Q: What does r2SCAN+rVV10 give for single Rh atom on free-standing monolayer 1H-WS2 with a V_WS6 vacancy complex (one W and its six S neighbours missing) (adsorption geometry, 74-atom sheet under periodic boundary conditions)?
A: The HOMO energy relative to the vacuum level on the atom's side is -5.70 eV and the LUMO energy relative to the vacuum level on the atom's side is -5.45 eV.

Task: estimate the DFT-HSE06 result for Al on Si's site next to interstitial H in 4H-SiC in P63mc (4H polytype, charge -1, spin 1/2, on the quasi-cubic site of Si, about Cs symmetry, nucleus: Si with 4 C at 1.88 to 1.89 Å, 3.98 Å from the atom with the most spin) (remark: this charge is never the stable one).
Answer: net unpaired spin inside the atomic Voronoi polyhedron 0.015 electrons, s contribution to the site's PAW-sphere spin magnetisation 0.003 electrons, p-orbital spin population in the atom's PAW sphere 0.008 electrons and atomic d spin population ρ_d (PAW sphere) 0.001 electrons

Task: estimate the DFT-r2SCAN result for C substituting for Si adjacent to C substituting for Si in β-Si3N4 (charge -4, C1 but nearly Cs symmetry, local vibrational mode: the 5th highest of 5 found about its light atoms, in a phonon gap) (remark: the structure may be metastable in r2SCAN; further local modes may be missing; may lie within the host's longitudinal optical band).
Answer: fraction of the mode's kinetic energy on a nearby Si atom (3rd largest contribution among 3 such atoms) 0.06

Q: What does PBEsol on rescaled r2SCAN geometries give for H bound to the Ni vacancy in Ni2Si in Pnma, No. 62 (lowest in energy of the symmetry-distinct Ni sites) (remark: not checked against measurements; includes the vacancy's move to another kind of site)?
A: The log₁₀ c_v for 50% H trapping at 100 °C (c_v in vacancies per host atom) is -4.5, the log₁₀ c_v for 50% H trapping at 400 °C (c_v in vacancies per host atom) is -2.8 and the log₁₀ c_v for 50% H trapping at 800 °C (c_v in vacancies per host atom) is -1.9.

Task: estimate the HSE06 on r2SCAN geometries result for an O atom (bonded to 3 In; 2.76 Å from the defect) at an O vacancy holding two H (charge +2; as one H on metal and a hydroxyl; the missing O was bonded to 4 In; nearest metals In at 2.1 Å, In at 2.2 Å, In at 2.3 Å, In at 2.7 Å and In at 3.6 Å) in amorphous In-Ga-Zn-O (In:Ga:Zn = 4:1:1) (remark: such values missed their lab check; a learned potential made the glass; includes a lasting rearrangement of the glass).
Answer: ¹⁷O C_Q 4.80 MHz

Q: What does r2SCAN+rVV10 give for the reaction RuCp2 → C10H9Ru* + H* (by C-H scission; RuCp2 = bis(cyclopentadienyl)ruthenium) at a full inhibitor layer of (dimethylamino)trimethylsilane (bound by SiMe3(NMe2) → SiC5H14N* + ½ H2; 1.9 per nm²) on bare Ru(0001) (1.57 nm² cell) (remark: an unconfirmed saddle; the inhibitors move aside, over an unknown barrier)?
A: The reacting C-H distance at the transition state is 1.46 Å, the reacting H-Ru distance at the transition state is 1.68 Å and the reacting C-Ru distance at the transition state is 2.49 Å.

Q: What does ωB97M-V//ωB97X-D3(BJ) give for gaseous Mn(CO)4⁻ (triplet, anion of: tetracarbonylmanganese) (remark: the singlet is spin-contaminated, so the true gap is probably about twice this)?
A: The E(singlet) − E(triplet) is 0.18 eV.

Task: estimate the DFT-PBEsol result for Y on Mo's site at the ⟨100⟩ edge dislocation in Mo in Im-3m (Burgers vector ⟨100⟩, line along ⟨011⟩, glide plane (011), one defect per 8.9 Å of line).
Answer: bulk value of the shortest Y bond length 2.79 Å and Löwdin atomic charge on Y (bulk) -0.48 e